Computed values

Formula & Symmetry & Method & Result \\
\hline
C5H10BrN3O & No. 2 & r2SCAN+rVV10 & magnitude of CQ(Br) 20.9 MHz; max. NQR freq. (Br) 11.6 MHz \\
PdSrSi & No. 14 & r2SCAN & reflectivity for light of wavelength 450 nm 46 %; reflectivity for light of wavelength 550 nm 52 %; reflectivity for light of wavelength 633 nm 54 %; reflectivity for light of wavelength 650 nm 55 % \\